According to PET-MAD-S 1.6 (machine-learned potential), SrPdCl6 (No. 166) (remark: doubtful: it relaxed to a cell whose proportions differ from the given one's by over 8%) has a ΔE_f of -1.4 eV per atom.
At the r2SCAN+SOC level, Ca5In4Sn (No. 123) (remark: doubtful: it includes the strain energy of another functional's geometry) shows a ΔE_f of -0.6 eV per atom.
At the rMS-RPBEl level, Ag2BiGaSe4 (No. 12) (remark: doubtful: it includes the strain energy of another functional's geometry) shows a ΔE_f of -0.2 eV per atom.
According to r2SCAN, SrPbCuO2F2 (Cmcm) has a ΔE_f of -2.2 eV per atom.